Computed values

Pd$_2$ZrO$_6$ (P$\bar{3}$1m, trigonal) by ωB97X -> computed band-gap energy 7.69 eV
BaMg2Sb2O8 (R-3) by GW (G0W0 from HSE06) -> computed band-gap energy 5.13 eV
ringwoodite (Mg$_2$SiO$_4$), -3% uniaxial deformation along [111] by hybrid DFT (HSE06) -> computed band-gap energy 7.03 eV [expt.: unstrained Mg2SiO4 (forsterite, Pnma): optical gap 7.5 eV (single crystal, onset of absorption, possibly excitonic, band gap may be higher, optical transmission)]
AgNiMg$_2$ (P4/mmm, tetragonal) by DFT (PBEsol) -> computed band-gap energy 0.00 eV
AlKS$_2$ (R$\bar{3}$m, rhombohedral) by DFT (r2SCAN) -> computed band-gap energy 3.27 eV
SiGe (R-3m) by WC -> computed band-gap energy 0.30 eV [expt.: Si0.5Ge0.5 (alloy, amorphous): optical gap 1.45 eV (film, hydrogenated a-Si,Ge:H, about 50 at.% Ge, glow discharge, Tauc plot)]
BaScF5 (P4/mmm) by GW (G0W0 from PBE) -> computed band-gap energy 9.08 eV
ordered Sn$_{0.6}$Si$_{0.3}$Ge$_{0.1}$ (R3m, rhombohedral), external pressure of 4.5 GPa by PBE0 -> computed band-gap energy 0.94 eV